We ran r²SCAN on Eu3YV4O16 (C222) and found that its magnetisation is 0.64 T.

When TlAg2Np3S8 (R3m) is calculated with r²SCAN+rVV10, the magnetisation is 0.31 T and the spin polarisation at Fermi level is 38 %.

We ran r²SCAN+rVV10 on HfPu3Rb4S8 (#166) and found that its magnetisation is 0.43 T and its spin polarisation at Fermi level is 100 %.

When V2MoSiO6 (P1) is calculated with r²SCAN+U, the magnetisation is 0.23 T.